First-principles data

## strontium indium nitride Sr2InN in Cmcm, (150) face
r²SCAN+rVV10 results
surface energy: 0.62 J m⁻²

## actinium ruthenium platinum germanide Ac2RuPtGe2 in Imm2, (011) face
DFT (r2SCAN) results
surface energy: 1.17 J m⁻²

## epsilon-TiH2 in I4/mmm, (112) surface
r²SCAN+rVV10 results
surface energy: 1.94 J m⁻²

## Au in Fm-3m, (100) surface
r²SCAN+rVV10 results
surface energy: 1.39 J m⁻²
observed: Au (fcc, Fm-3m): mean surface energy = 1.4 J/m²

## C15 HfW2 in Fd-3m, (210) surface
DFT (r2SCAN) results
surface energy: 3.42 J m⁻²

## calcium silver silicide Ca2AgSi in C2/m, (100) face
DFT (r2SCAN) results
surface energy: 0.52 J m⁻²

## potassium ytterbium silicide K2Yb5Si12 in P-4m2, (001) face
r²SCAN+rVV10 results
surface energy: 0.16 J m⁻²

## cesium platinum germanide Cs2Pt3Ge4 in Ibam, (001) face, same facet, different termination
r²SCAN+rVV10 results
surface energy: 0.70 J m⁻²

## Zr2AlN in P63/mmc, (10-10) surface
r²SCAN+rVV10 results
surface energy: 2.15 J m⁻²

## zirconium tin selenide ZrSnSe3 in Pnma, (101) face
r²SCAN+rVV10 results
surface energy: 0.25 J m⁻²

## Mg-Au compound MgAu8 in P-31m, (0001) face, same facet, different termination
DFT (r2SCAN) results
surface energy: 0.90 J m⁻²

## Ti2HgN in P63/mmc, (10-12) surface
DFT (r2SCAN) results
surface energy: 1.86 J m⁻²